First-principles data

HSEsol gives In$_3$Ga$_3$P$_5$Bi (Cm) a calculated energy gap of 0.55 eV.